1. iron chloride FeCl2, nanosheet, 180°-twisted bilayer, Cl-on-Cl stacking: LDA density of electronic states g(E) within roughly 0.2 eV on either side of the Fermi level 0.870 states/eV per atom, spin polarisation near the Fermi level -100 %, largest local magnetic moment (spin contribution) 3.484 μ_B
2. tantalum sulfide TaS2, nanosheet, 180°-twisted bilayer, S-on-S stacking: r2SCAN+D3(BJ) density of electronic states g(E) within roughly 0.2 eV on either side of the Fermi level 0.759 states/eV per atom, interlayer binding energy of the bilayer 0.289 J m⁻²
3. Ni3GeTe2, nanosheet, bilayer, parallel stacking, Te over Te: LDA density of electronic states g(E) within roughly 0.2 eV on either side of the Fermi level 0.567 states/eV per atom, interlayer binding energy of the bilayer 0.225 J m⁻²
4. tantalum selenide TaSe2, nanosheet, bilayer, 0° twist, Se over deeper-lying Se: HSEsol density of electronic states g(E) within roughly 0.2 eV on either side of the Fermi level 0.470 states/eV per atom